First-principles data

Formula & Symmetry & System & Method & Remark & m$_e$* [m₀] \\
\hline
RbLi2SbCl6 & R-3 & - & PBEsol & - & 0.96 \\
PbZrS$_3$ & Pm-3m & - & PBEsol & doubtful & 0.24 \\
C10H4Cl2N2S & P-1 & - & mTASK & doubtful & 3.55 \\
Na$_2$Li$_2$TiS$_2$O$_2$ & C2/m & - & TASK & - & 2.45 \\
Al$_2$Se$_3$S$_2$ & Cm & - & PBEsol & - & 0.61 \\
Ta$_4$Os$_2$NiPdSn$_4$ & I-4 & +1.5% biaxial strain parallel to (001) & PBEsol & - & 0.70 \\
SnGe3O6 & R3 & - & r2SCAN+rVV10 & - & 1.34 \\
La$_2$Sn$_2$O$_7$ pyrochlore & - & - & r2SCAN & - & 0.36 \\